Crystal, Case, Functional, Remark, ²⁹Si isotropic hyperfine coupling constant [MHz], ²⁹Si anisotropic hyperfine parameter b (with A∥ = a + 2b) [MHz]
3C-silicon carbide, "Ni dopant on a Si site (NiSi), 3C polytype, charge 0, spin 1, about Cs symmetry, nucleus: Si with 4 C at 1.88 to 1.90 Å, 3.09 Å from the atom with the most spin", DD-PBE0 on HSE06 geometries, the isotropic part lacks core polarization, -5.70, 0.29